We ran SevenNet-l3i5 (machine-learned potential) on LuCoGe3 (I4mm) and found that its frequency of the lowest Γ-point optical mode (negative values denote imaginary frequencies) is 58.99 cm^-1.
When KAlO2 (Pbca) (-1.6% biaxial strain in the (001) plane) is calculated with PBEsol, the frequency of the lowest Γ-point optical mode (negative values denote imaginary frequencies) is 28.98 cm^-1, the direction-averaged optical dielectric constant is 2.781 and the directionally averaged long-wavelength refractive index is 1.668. In experiments on unstrained KAlO2 (Pbca), the refractive index is 1.603 (at 589 nm).
We ran GAM on K2UO4 (Cmmm) and found that its frequency of the lowest Γ-point optical mode (negative values denote imaginary frequencies) is -117.8 cm^-1, its direction-averaged optical dielectric constant is 3.086 and its directionally averaged long-wavelength refractive index is 1.757.
We ran PBEsol on K2TeCl4Br2 (I4/mmm) and found that its frequency of the lowest Γ-point optical mode (negative values denote imaginary frequencies) is -48.14 cm^-1, its direction-averaged optical dielectric constant is 3.739, its directionally averaged long-wavelength refractive index is 1.934 and its optical birefringence (extraordinary minus ordinary) is 0.127.
When Sr4Cu4TeSSe4 (P-1) is calculated with MACE-MPA-0 (machine-learned potential), the frequency of the lowest Γ-point optical mode (negative values denote imaginary frequencies) is 45.04 cm^-1.
We ran PET-MAD-S 1.6 (machine-learned potential) on Zn2Hg2S3Te (R3m) and found that its frequency of the lowest Γ-point optical mode (negative values denote imaginary frequencies) is 23.28 cm^-1.
When ZrZnPbAl (Pmmm) is calculated with PBEsol, the frequency of the lowest Γ-point optical mode (negative values denote imaginary frequencies) is 94.37 cm^-1.
We ran PBEsol on RbGaHf2O6 (P4/mmm) and found that its frequency of the lowest Γ-point optical mode (negative values denote imaginary frequencies) is 75.05 cm^-1, its direction-averaged optical dielectric constant is 4.190 and its directionally averaged long-wavelength refractive index is 2.047.